Simulation summary

According to HSE06 ΔSCF on r²SCAN geometries, lithium at the zinc position paired with tungsten at the indium position (LiZn–WIn) in InGaZnO4 in No. 10 (Ga and Zn ordered in rows, charge +2, on the In site with 6 O at 2.15 to 2.21 Å, atom: O with 1 W at 1.84 Å, 1 Li at 2.22 Å and 2 In at 2.29 to 2.42 Å, 1.8 Å from the defect) (remark: such values missed their lab check) has an O 1s BE shift referenced to the same crystallographic site in the pristine host of 1.36 eV and an O 1s XPS chemical shift vs. the mean of all oxygen sites in the defect-free crystal of 1.12 eV.
According to r²SCAN ΔSCF, phosphorus at the silicon position paired with zirconium at the silicon position (PSi–ZrSi) in α-quartz SiO2 in No. 154 (charge +1, atom: O with 1 P at 1.51 Å and 1 Zr at 2.03 Å, 1.5 Å from the defect) (remark: such values missed their lab check) has an E_B(O 1s) − E_B(O 1s, perfect crystal) of 1.47 eV, an O 1s BE shift due to initial-state effects, relative to the perfect lattice of 1.82 eV and a final-state term of the O 1s CLS (referenced to the defect-free bulk) of -0.35 eV.